Simulation summary

compound	case	method	remark	result
Mo(321) slab with an AlF adsorbate layer	1.11 nm² surface supercell	r2SCAN+rVV10//rev-vdW-DF2	not checked against measurements	mean energy of adsorption per adsorbed species at 0.9 nm⁻² (more negative = stronger binding, zero = unbound) -3.59 eV; mean energy of adsorption per adsorbed species at 5.4 nm⁻² (more negative = stronger binding, zero = unbound) -3.85 eV; mean energy of adsorption per adsorbed species at 10.8 nm⁻² (more negative = stronger binding, zero = unbound) -3.75 eV; mean energy of adsorption per adsorbed species at 12.6 nm⁻² (more negative = stronger binding, zero = unbound) -3.62 eV; mean energy of adsorption per adsorbed species at 14.4 nm⁻² (more negative = stronger binding, zero = unbound) -3.55 eV; mean energy of adsorption per adsorbed species at 16.2 nm⁻² (more negative = stronger binding, zero = unbound) -3.52 eV
an adlayer of chd on Ru(10-15)	1.35 nm² cell, chd: 1,3-cyclohexadiene	rev-vdW-DF2	not checked against measurements	mean energy of adsorption per adsorbed species at 0.7 nm⁻² (more negative = stronger binding, zero = unbound) -3.05 eV; mean energy of adsorption per adsorbed species at 1.5 nm⁻² (more negative = stronger binding, zero = unbound) -2.84 eV; mean energy of adsorption per adsorbed species at 3.0 nm⁻² (more negative = stronger binding, zero = unbound) -2.49 eV